DFT results

monoclinic Hf4CN3 (C2/m, No. 12) (+1.5% biaxial strain in the (001) plane) was studied in PBE, where its lattice constant a equals 10.87 Å, its lattice constant b equals 3.276 Å, its lattice constant c equals 5.544 Å, its density equals 13.12 g/cm³, its mean distance to the nearest neighbour equals 2.271 Å and its shortest distance from C to its first shell of neighbours equals 2.260 Å.
Within PBEsol, AlN (+1.5% uniaxial strain along [11-20]) is found to have a lattice constant a of 3.115 Å, a lattice constant c of 4.967 Å, a density of 3.231 g/cm³, a mean distance to the nearest neighbour of 1.893 Å, a shortest distance from Al to its first shell of neighbours of 1.893 Å and a longest distance from Al to its first shell of neighbours of 1.905 Å. Experiment gives unstrained AlN (cph, P63mc) a = 3.11, c = 4.965 Å. Experiment gives unstrained AlN (hexagonal, P63mc) a density of 3.26 g/cm³ (theoretical).
Within PBE, AgInTe2 (R3m) is found to have a lattice constant a of 4.662 Å, a lattice constant c of 22.46 Å, a density of 5.630 g/cm³, a mean distance to the nearest neighbour of 2.801 Å and a shortest distance from Ag to another atom of 2.749 Å. When AgInTe2 (chalcopyrite, I-42d) is measured, the density is 6.12 g/cm³ (X-ray).
Within PBE+D3(BJ), hexagonal SbVSe4 (P-6m2, No. 187) is found to have a lattice constant a of 3.465 Å, a lattice constant c of 12.85 Å, a density of 6.072 g/cm³, a mean distance to the nearest neighbour of 2.654 Å, a shortest distance from Se to its first shell of neighbours of 2.531 Å and a longest distance from Se to its first shell of neighbours of 2.776 Å.
orthorhombic MoVC2 (Pmma, No. 51) was studied in PBE, where its lattice constant a equals 5.524 Å, its lattice constant b equals 2.885 Å, its lattice constant c equals 5.002 Å, its density equals 7.120 g/cm³, its mean distance to the nearest neighbour equals 2.147 Å and its shortest distance from V to its first shell of neighbours equals 2.127 Å.
tetragonal LaSnPb2 (P4/mmm, No. 123) was studied in PBE, where its lattice constant a equals 4.922 Å, its lattice constant c equals 4.938 Å, its density equals 9.328 g/cm³ and its mean distance to the nearest neighbour equals 3.480 Å.
A free-standing 2D crystal of WSe2 (+1.5% uniaxial strain in its plane, at right angles to a shortest lattice vector) was studied in PBEsol, where its lattice constant a equals 3.236 Å, its lattice constant b equals 5.965 Å, its mean distance to the nearest neighbour equals 2.535 Å, its height between the outermost atoms equals 3.755 Å, its shortest distance from W to its first shell of neighbours equals 2.503 Å and its longest distance from W to its first shell of neighbours equals 2.785 Å.
Within PBEsol, hexagonal Co5Ni2SiGe3 (P-6m2, No. 187) (at 12 GPa) is found to have a lattice constant a of 3.822 Å, a lattice constant c of 9.560 Å, a density of 9.034 g/cm³, a mean distance to the nearest neighbour of 2.266 Å, a shortest distance from Si to its first shell of neighbours of 2.207 Å and a longest distance from Si to its first shell of neighbours of 2.499 Å.